Calculated properties

Q: What does r2SCAN meta-GGA give for Nb2CrRu (Fm-3m)?
A: The reflectance (450 nm) is 61 %, the reflectance (550 nm) is 64 %, the reflectance (633 nm) is 69 % and the reflectance (650 nm) is 70 %.

Q: What does r2SCAN meta-GGA give for CsF₆HgY (No. 74)?
A: The formation energy is -3.1 eV/atom.

Q: What does r²SCAN+rVV10 give for CaF (P4/nmm)?
A: The absorption of a small sphere in water (400 to 700 nm) is 32 μm²/μm³ and the absorption of a small sphere in water (700 to 1350 nm) is 30 μm²/μm³.

Q: What does r2SCAN meta-GGA give for Ag₂BaIn₄Pt (No. 166)?
A: The wavelength (dip in reflectance) is 390 nm and the reflectance (dip in reflectance) is 52 %.

Q: What does r²SCAN+U give for LiMn₂Na₃O₆ (No. 12)?
A: The Curie temperature is 19 K, the mean field temperature is 34 K, the Curie Weiss temperature is 34 K, the magnon bandwidth is 9.1 meV, the spin wave stiffness is 5.1 meV Å² and the exchange stiffness is 0.11 pJ/m.

Task: estimate the r2SCAN meta-GGA result for AgIn₂Sr₂ (No. 38).
Answer: colour CIELAB (L*) 74, colour CIELAB (a*) 7, colour CIELAB (b*) 0.00 and colour CIELAB (C*) 7

Task: estimate the r²SCAN+rVV10 result for BaCaS₂ (No. 166).
Answer: field gradient Vzz (Ba) -5.48 ×10²¹ V/m², field gradient's asymmetry (Ba) 0.00, quadrupole coupling size (Ba) 31.3 MHz, highest NQR line (Ba) 15.6 MHz, field gradient Vzz (Ca) 0.74 ×10²¹ V/m² and field gradient's asymmetry (Ca) 0.00

Q: What does r²SCAN+rVV10 give for Cl₅InZr (No. 15)?
A: The mean Bader charge (In) is 0.86 e, the mean Bader charge (Zr) is 2.43 e and the mean Bader charge (Cl) is -0.66 e.